Simulation summary

formula & space group & functional & remark & energy relative to the Imm2 structure [meV/atom] \\
\hline
AgAlY & P-62m & BLYP & doubtful: it includes the strain energy of another functional's geometry & 40.56 \\
stannous sulfide & P63mc & HSE & doubtful: it includes the strain energy of another functional's geometry & 137.4 \\